Simulation summary

Crystal	Space group	System	Functional	Atomic volume [Å3/atom]
GaAlN2	P3m1	-	DFT (PBEsol)	10.9
Ru3Ir intermetallic	Pmm2, No. 25	+1.5% equibiaxial strain in (010)	PET-MAD-S 1.6 (machine-learned potential)	14.0